Computed values

When the etch step (*O)3SiF + CF2(g) → (*O)2SiF-CF2-*O (CF2 inserting into the Si-O back bond) on α-cristobalite SiO2(101) slab terminated with F at an areal density of 4.9 nm⁻² (1.63 nm² surface cell) is calculated with transition-state theory on HSE06-D3(BJ)//r²SCAN+rVV10 with a ωB97M-V cluster correction (remark: r2SCAN+rVV10 missed its lab check on barriers), the log10 reaction rate (s⁻¹ per free site, from gas, 1 Torr, 25 °C) is -10.5, the log10 reaction rate (s⁻¹ per free site, from gas, 1 Torr, 250 °C) is -5.6, the log10 reaction rate (s⁻¹ per free site, from gas, 1 Torr, 600 °C) is -2.8, the log₁₀ of the surface reaction rate constant k (s⁻¹) from the adsorbed state at 25 °C is -3.2 and the log₁₀ of the surface reaction rate constant k (s⁻¹) from the adsorbed state at 250 °C is 2.6. When perovskite-phase CaTiO3 ((110) thin film, 0% in-plane biaxial strain, P-1, pseudocubic setting with a ≤ b, single domain, clamped cell, 0 K) is calculated with r²SCAN+rVV10 with PBEsol's Born charges and ε∞ (remark: this method missed its lab check; functionals disagree over twofold along one direction; r2SCAN+rVV10 overestimates undoped CaTiO3's permittivity), the minimum eigenvalue of the total (electronic + ionic) dielectric tensor is 287, the second-largest principal static dielectric constant is 401 and the static relative permittivity ε_r (maximum principal value) is 650.